crystal  system  functional  remark  molecular adsorption energy, E(surface + molecule) − E(surface) − E(molecule) [eV]
clean W(110)  WCl5 adsorbed on a full inhibitor layer of acetylacetone (enol) (bound by Hacac → C5H7O2* + ½ H2; 2.7 per nm²), less one molecule per cell,, supercell area of 1.48 nm²  r2SCAN+rVV10  not checked against measurements  -6.14
amorphous HfO₂ with 6.7×10¹⁴ OH/cm²  (cyclopentadienyl)tris(dimethylamido)hafnium adsorbed on a full inhibitor layer of methanesulfonic acid (bound by MeSO3H + OH* → CH3SO3* + H2O; 4.2 per nm²), less one molecule per cell,, supercell area of 1.19 nm²  r2SCAN+rVV10  not checked against measurements; one patch of a glass that a learned potential made; the reference layer relaxed to a lower form  -0.92
wurtzite CoO(0001) with 5.7 bridging OH per nm² (a model of native cobalt oxide)  bis(ethylcyclopentadienyl)ruthenium adsorbed on a full inhibitor layer of acetylacetone (enol) (bound by Hacac + OH* → C5H7O2* + H2O; 2.8 per nm²), less one molecule per cell,, supercell area of 1.40 nm²  HSE06-D3(BJ)//r2SCAN+rVV10  not checked against measurements  -0.87
amorphous Al₂O₃ with 7.2×10¹⁴ OH/cm²  trimethylaluminium adsorbed on a full inhibitor layer of bis(dimethylamino)dimethylsilane (bound by SiMe2(NMe2)2 + H* → SiC4H12N* + C2H7N; 1.8 per nm²), supercell area of 1.11 nm²  ωB97M-V//r2SCAN+rVV10  not checked against measurements; one patch of a glass that a learned potential made; the slab has a lower form  -1.67
bare TiN(100)  tricarbonyl(trimethylenemethane)ruthenium adsorbed on a full inhibitor layer of ethanethiol (bound by EtSH → C2H5S* + ½ H2; 5.0 per nm²), 1.78 nm² cell  r2SCAN+rVV10  not checked against measurements; its electronic state is in doubt  -0.43
bare Cu(111)  HfCl4 adsorbed on a full inhibitor layer of 1,3-dimethylimidazol-2-ylidene (bound by IMe → C5H7N2* + ½ H2; 3.4 per nm²), less one molecule per cell,, 1.48 nm² cell  r2SCAN+rVV10  not checked against measurements  -1.33
clean Ru(0001)  RuO4 adsorbed on a full inhibitor layer of HCOOH (bound by HCOOH → CHO2* + ½ H2; 7.6 per nm²), supercell area of 1.57 nm²  r2SCAN+rVV10  not checked against measurements  -1.58
amorphous SiO2 with 4.1 OH per nm²  dicobalt hexacarbonyl tert-butylacetylene adsorbed, 1.45 nm² cell  ωB97M-V//r2SCAN+rVV10  not checked against measurements; its electronic state is in doubt; one patch of a glass that a learned potential made; the slab has a lower form  -1.16
native oxide of molybdenum, modeled as amorphous MoO₃ with 4.1 OH per nm²  acetic acid adsorbed, supercell area of 1.46 nm²  HSE06-D3(BJ)//r2SCAN+rVV10  not checked against measurements; one patch of a glass that a learned potential made  -0.92
clean Pt(111)  MoF6 adsorbed, supercell area of 1.07 nm²  RPBE//r2SCAN+rVV10  not checked against measurements; a structure isn't fully relaxed; its electronic state is in doubt  0.33
clean Mo(110)  MoCl5 adsorbed on a full inhibitor layer of benzenethiol (bound by PhSH → C6H5* + S* + ½ H2; 2.0 per nm²), less one molecule per cell,, supercell area of 1.54 nm²  rev-vdW-DF2//r2SCAN+rVV10  not checked against measurements  -6.26
amorphous Ta₂O₅ with 4.7×10¹⁴ OH/cm²  butanethiol adsorbed, supercell area of 1.27 nm²  HSE06-D3(BJ)//r2SCAN+rVV10  not checked against measurements; one patch of a glass that a learned potential made; the slab has a lower form  -1.38
amorphous Si₃N₄ surface with 4.3 NH₂ nm⁻² and 4.3 NH nm⁻²  PCl3 adsorbed, supercell area of 1.16 nm²  optB88-vdW//r2SCAN+rVV10  not checked against measurements; one patch of a glass that a learned potential made; the adsorbed molecule has a nearly broken bond; the slab has a lower form  -1.00
bare Co(0001)  bis(ethylcyclopentadienyl)ruthenium adsorbed on a full inhibitor layer of acetylacetone (enol) (bound by Hacac → C5H7O2* + ½ H2; 2.7 per nm²), 1.47 nm² cell  rev-vdW-DF2//r2SCAN+rVV10  not checked against measurements  -0.66
amorphous WO3 with 4.1 OH per nm² (a model of tungsten's native oxide)  MoO2Cl2 adsorbed on a full inhibitor layer of butanethiol (bound by BuSH + OH* → C4H9S* + H2O; 4.1 per nm²), less one molecule per cell,, 1.46 nm² cell  r2SCAN+rVV10  not checked against measurements; includes a rearrangement of the surface; one patch of a glass that a learned potential made  -0.89
amorphous TiO₂ with 4.1×10¹⁴ OH/cm²  H2O adsorbed on a full inhibitor layer of ethanol (bound by EtOH + OH* → C2H5O* + H2O; 4.1 per nm²), supercell area of 1.46 nm²  HSE06-D3(BJ)//r2SCAN+rVV10  r2SCAN+rVV10 missed its lab check on layers' densities and losses; one patch of a glass that a learned potential made  -0.77